Calculated properties

Within LDA, Nb3MoS4Se4 in Pm (remark: doubtful) is found to have a DOS within ~0.4 eV of E_F of 0.580 states/eV per atom. A neutral Ti interstitial in corundum-type Ti2O3 in R-3c (calculated in a cell of 40 atoms) was studied in LDA (remark: doubtful), where its DOS within ~0.4 eV of E_F equals 0.577 states/eV per atom. Si6C5Ge in Pmm2 was studied in PBEsol, where its DOS within ~0.4 eV of E_F equals 0.078 states/eV per atom. Within WC, a Na dopant on a Hf site in HfTiN in Cmmm (1 of 8 replaced) is found to have a DOS within ~0.4 eV of E_F of 0.517 states/eV per atom. Ti2TaCo3 in Cm was studied in r2SCAN, where its DOS within ~0.4 eV of E_F equals 0.876 states/eV per atom. Within PBEsol, Ta2V3Mn in R-3m is found to have a DOS within ~0.4 eV of E_F of 0.604 states/eV per atom. Ge2Si3C3Sn2 in P3m1 was studied in rSCAN, where its DOS within ~0.4 eV of E_F equals 0.079 states/eV per atom. Within rev-vdW-DF2, 1T-PtSe2 is found to have a DOS within ~0.4 eV of E_F of 0.268 states/eV per atom. Within PBEsol, IrCu in P-6m2 is found to have a DOS within ~0.4 eV of E_F of 1.091 states/eV per atom. A B dopant on a C site in rock-salt HfC in Fm-3m (1 of 16 replaced) was studied in PBE, where its DOS within ~0.4 eV of E_F equals 0.167 states/eV per atom. A neutral vacancy on the Mo sublattice in TiMoN2 in P-3m1 (calculated in a cell of 36 atoms) was studied in PBEsol, where its DOS within ~0.4 eV of E_F equals 0.428 states/eV per atom. Within TPSS, Ge7C in P-43m is found to have a DOS within ~0.4 eV of E_F of 0.130 states/eV per atom. Mg3Ni18Pt2B6 in Immm (dopants close together) was studied in PBEsol (remark: doubtful), where its DOS within ~0.4 eV of E_F equals 0.721 states/eV per atom. A neutral vacancy on the Pt sublattice in La2PtZnGe2 in P-6m2 (calculated in a cell of 24 atoms) was studied in AM05, where its DOS within ~0.4 eV of E_F equals 0.651 states/eV per atom. Within AM05, a Cd dopant on an Al site (next to 1 N) in Al3N2P in P3m1 (8.33% Cd substitution) is found to have a DOS within ~0.4 eV of E_F of 0.149 states/eV per atom. TiHfCN in P4mm was studied in optB88-vdW, where its DOS within ~0.4 eV of E_F equals 0.268 states/eV per atom. IrCo2Pt3 in P-3m1 was studied in LDA (VWN), where its DOS within ~0.4 eV of E_F equals 1.260 states/eV per atom, its spin polarisation in the vicinity of the Fermi level equals -31.31 % and its highest spin magnetic moment among all atomic sites equals 1.826 μB. Within PBEsol, Pt2NiCuAl4 in Amm2 is found to have a DOS within ~0.4 eV of E_F of 0.297 states/eV per atom. A neutral Te-on-S antisite defect (site 3 of 3) in MoVS3Te in P3m1 (calculated in a cell of 24 atoms) was studied in PBE, where its DOS within ~0.4 eV of E_F equals 0.358 states/eV per atom, its spin polarisation in the vicinity of the Fermi level equals -24.91 %, its net μ_spin per cell equals 2.68 μB and its highest spin magnetic moment among all atomic sites equals 0.810 μB. A neutral W-on-Al antisite defect (site 6 of 7) in WAl4 in P1 (calculated in a cell of 30 atoms) was studied in r2SCAN, where its DOS within ~0.4 eV of E_F equals 0.286 states/eV per atom. A neutral Sn-on-Li antisite defect in LiPd2Sn in Fm-3m (calculated in a cell of 32 atoms) was studied in vdW-DF-cx, where its DOS within ~0.4 eV of E_F equals 0.391 states/eV per atom. Within PBEsol, C substituting for N in Ca2N in R-3m (14.3% C) is found to have a DOS within ~0.4 eV of E_F of 0.363 states/eV per atom. C14 Laves phase KAu2 in P6_3/mmc was studied in PBE, where its DOS within ~0.4 eV of E_F equals 0.251 states/eV per atom. A neutral interstitial N atom in hexagonal NbB2 (calculated in a cell of 24 atoms) was studied in SCAN, where its DOS within ~0.4 eV of E_F equals 0.305 states/eV per atom. Within r2SCAN+rVV10, an Al dopant on a Si site (site 2 of 7) in ordered Si3.5Ge0.5C3 in Cm (7.14% Al substitution) is found to have a DOS within ~0.4 eV of E_F of 0.019 states/eV per atom. A Pd dopant on a Cu site in LaCu2In in Fm-3m (1 of 16 replaced) was studied in r2SCAN, where its DOS within ~0.4 eV of E_F equals 0.438 states/eV per atom. A Cl dopant on a S site (next to 3 Zr) in ZrWS2Se2 in P3m1 (12.5% Cl substitution) was studied in PBE+D3(BJ) (remark: doubtful), where its DOS within ~0.4 eV of E_F equals 0.294 states/eV per atom. Within r2SCAN, a neutral Hf-on-Ti antisite defect (next to 6 N) in Hf2TiCN2 in P3m1 (calculated in a cell of 36 atoms) is found to have a DOS within ~0.4 eV of E_F of 0.264 states/eV per atom. Within PBEsol, Fe2NiC in Cc is found to have a DOS within ~0.4 eV of E_F of 0.921 states/eV per atom, a spin polarisation in the vicinity of the Fermi level of -38.42 %, a highest spin magnetic moment among all atomic sites of 1.550 μB and a mixing enthalpy with respect to R-3c Ni3C and R-3c Fe3C of 42.76 meV atom⁻¹. Within r2SCAN, a neutral Co-on-Fe antisite defect in FeCoB in Ima2 (+1.5% biaxial strain in the (001) plane ({100} in the parent tetragonal cell), 24-atom supercell) is found to have a DOS within ~0.4 eV of E_F of 0.533 states/eV per atom, a spin polarisation in the vicinity of the Fermi level of -54.77 %, a net μ_spin per cell of 28.66 μB and a highest spin magnetic moment among all atomic sites of 2.501 μB. Within PBE, P substituting for S (next to 1 Ni) in Ni3Cd3S4 in Pm (12.5% P) (remark: doubtful) is found to have a DOS within ~0.4 eV of E_F of 0.459 states/eV per atom. NbGe2 in P6_222 was studied in r2SCAN+rVV10, where its DOS within ~0.4 eV of E_F equals 0.336 states/eV per atom.